First-principles data

- the reaction HCOOH* → COOH* + H* on Ru(10-15) precovered with 1.8 (EtCp) per nm², 1.69 nm² cell: optB88-vdW//rev-vdW-DF2 (remark: the same calculation in rev-vdW-DF2 missed its lab check on clean surfaces' barriers; the saddle is mainly another motion than the bond's breaking) reverse activation barrier from the separately adsorbed products 0.75 eV
- reaction SiH3CH3* → CH3* + SiH3* on Si-terminated Mo3Si(110) precovered with 7.4 CH3 per nm², cell cross-section 1.35 nm^2: rev-vdW-DF2 (remark: this method missed its lab check on clean surfaces' barriers; the layer rearranges into a lower form than its reference; the layer has a lower arrangement that the search missed; the layer rearranges into a higher form than its reference, and a lower one may exist) reverse activation barrier from the separately adsorbed products 0.29 eV
- the reaction Si2H6* → SiH3SiH2* + H* on Si-terminated tetragonal WSi2(112) precovered with 9.6 Si per nm², 1.24 nm² cell: RPBE//rev-vdW-DF2 (remark: the surface itself rearranges) reverse activation barrier from the separately adsorbed products 1.12 eV, energy of the transition state relative to the gas-phase reactant 0.53 eV, energy of the transition state less that on the clean surface, both relative to the gas -0.08 eV
- step Si2H6* + F* → SiH3SiH2* + HF* on Ir(211) with a preadsorbed F coverage of 12.8 nm⁻², cell cross-section 1.09 nm^2: optB88-vdW//rev-vdW-DF2 (remark: the same calculation in rev-vdW-DF2 missed its lab check on clean surfaces' barriers; the layer rearranges into a higher form than its reference, and a lower one may exist; an adsorbed state may be short-lived; an adsorbate has partly split; an earlier saddle may be higher; the top lies below the separated reactants or products) reverse activation barrier from the separately adsorbed products 1.04 eV
- the reaction SiH2I2* → SiH2I* + I* on Co/Si-terminated CoSi(100) precovered with 1.9 (EtCp) per nm², 1.56 nm² cell: rev-vdW-DF2 (remark: this method missed its lab check on clean surfaces' barriers; the barrier may be too low, as DFT didn't follow the whole path) reverse activation barrier from the separately adsorbed products 1.53 eV, energy of the transition state relative to the gas-phase reactant -1.62 eV
- the reaction H2O* + O* → 2 OH* on Ni-terminated δ-Ni2Si(100) (axes b < a < c) precovered with 15.3 Si per nm², 1.05 nm² cell: rev-vdW-DF2 (remark: this method missed its lab check on clean surfaces' barriers; the top lies below the separated reactants or products) reverse activation barrier from the separately adsorbed products 0.08 eV, energy of the transition state less that on the clean surface, both relative to the gas -1.52 eV
- *Si2H6 → *SiH3SiH2 + *H on Mo(321) predosed with silicon to 5.4 atoms nm⁻², cell cross-section 1.11 nm^2: optB88-vdW//rev-vdW-DF2 (remark: the same calculation in rev-vdW-DF2 missed its lab check on clean surfaces' barriers; a bond is so stretched that an adsorbate may be little more than its pieces) reverse activation barrier from the separately adsorbed products 0.86 eV